1. Sc2MgPd4Al (R-3m): DFT (r2SCAN) absorption of a small sphere in water (400 to 700 nm) 30 μm²/μm³, absorption of a small sphere in water (700 to 1350 nm) 4.2 μm²/μm³
2. CuAu6Sn (C2/m): DFT (r2SCAN) absorption of a small sphere in water (400 to 700 nm) 23 μm²/μm³, absorption of a small sphere in water (700 to 1350 nm) 2.5 μm²/μm³